Computed values

When a free-standing ZrO2 slab (parent phase: non-polar orthorhombic Pbcn, orientation: (010), cation layers: 6) (indexed in a 5.0 × 5.6 × 5.2 Å basis, double-sided H2O adsorption, 2 per side per 26 Å² cell) is calculated with r2SCAN on r2SCAN+rVV10 geometries (remark: not checked against measurements; the Pbcn crystal isn't quite a minimum; it may have no barrier to the lower form; only metastable), the energy relative to the bulk monoclinic (P21/c) phase and free H2O at 0 K is 104.7 meV per cation.